Simulation summary

[r2SCAN+rVV10] free-standing (111) slab of nonpolar orthorhombic (Pbcn) ZrO2 with 5 cation layers, planes indexed in a 5.0 Å × 5.6 Å × 5.2 Å cell, no surface passivation, after in-plane cell relaxation, using pre-relaxation areas (remark: not checked against measurements; the Pbcn crystal isn't quite a minimum; the film left that phase as it relaxed, and what it became depends on the search): slab energy in excess of the bulk crystal divided by the total area of both surfaces = 0.830 J/m2, E_rel (reference: bulk monoclinic P21/c) = 392.1 meV per cation, magnitude of the vacuum-level step across the film = 0.00 eV